DFT results

| compound | space group | functional | remark | result |
|---|---|---|---|---|
| Sc2GeS | R-3m | r2SCAN | - | Ge quadrupolar coupling magnitude 13.2 MHz; highest-frequency Ge NQR line 2.20 MHz; sulfur electric field gradient (V$_{zz}$) -1.22 ×10²¹ V/m²; asymmetry parameter η of the S EFG tensor 0.00; S quadrupolar coupling magnitude 2.05 MHz; highest-frequency S NQR line 1.03 MHz |
| SrCaLa$_2$Rh | No. 123 | r2SCAN | metallic, and in good metals electrons carry most of the heat | bulk-to-shear modulus ratio 2.01; longitudinal acoustic velocity 3.57 km s⁻¹; transverse sound velocity 1.95 km s⁻¹; average elastic wave velocity v$_m$ 2.18 km s⁻¹; characteristic Debye temperature Θ 193 K; κ$_{min}$ 0.37 W/m·K |
| Al2AsP | P-4m2 | GW (G₀W₀@r²SCAN) | - | calculated band-gap energy 2.29 eV |
| Ge(NH3)2F4 | P21/c | r²SCAN+rVV10 | - | energy separation between the two highest valence bands 0.01 eV |
| TaRe3Be8 | P3m1 | r2SCAN | - | ε$_2$ at 0.5 eV excluding the intraband (Drude) term 52; ε$_2$ at 0.75 eV excluding the intraband (Drude) term 46; ε$_2$ at 1 eV excluding the intraband (Drude) term 43; ε$_2$ at 1.25 eV excluding the intraband (Drude) term 35; ε$_2$ at 1.5 eV excluding the intraband (Drude) term 26; ε$_2$ at 2 eV excluding the intraband (Drude) term 23 |
| Gd$_2$Zn(SO$_4$)$_2$(TeO$_3$)$_2$ | No. 2 | r2SCAN | - | gadolinium electric field gradient (V$_{zz}$) -4.91 ×10²¹ V/m²; asymmetry parameter η of the Gd EFG tensor 0.73; Gd quadrupolar coupling magnitude 151 MHz; highest-frequency Gd NQR line 81.8 MHz; zinc electric field gradient (V$_{zz}$) -4.81 ×10²¹ V/m²; asymmetry parameter η of the Zn EFG tensor 0.81 |
| GdAu$_2$(SO$_4$)$_4$ | No. 12 | r²SCAN shifted to the HSE06 gap | - | refractive index at 589 nm in a direction 12° from the a axis 1.71; refractive index (589 nm, 30° from c) 2.02; refractive index at 589 nm for light polarized along b 2.15 |
| CaAg$_{10}$Zn$_2$ | No. 69 | r2SCAN | - | bulk modulus B 89 GPa |